amorphous InGaZnO4 of low density (5.53 g/cm³), O atom (bonded to 2 In and 1 Ga at 1.84 to 2.15 Å), defect-free, quenched sample 6 by LAK on r2SCAN geometries (remark: such values missed their lab check; a learned potential made the glass) => quadrupole coupling C_Q of ¹⁷O 4.47 MHz